Simulation summary

At the PBEsol level, CeGaO6Sb [P312] shows a PBEsol-BTE average phonon linewidth normalized by frequency at 300 K of 1.6 %, a phonon thermal conductivity κph in the direction of poorest heat conduction at 300 K calculated with PBEsol of 8.79 W m-1 K-1, a lattice thermal conductivity anisotropy ratio (max/min) at 300 K in PBEsol of 1.1, a maximum directional κ_lat at T = 300 K from the phonon BTE with PBEsol force constants of 9.76 W m-1 K-1, a mean free path at which the normalised cumulative κph reaches 0.5 at 300 K in PBEsol BTE calculations of 47.1 nm and a κl,avg (300 K, isotopically pure, BTE, PBEsol) of 9.47 W m-1 K-1.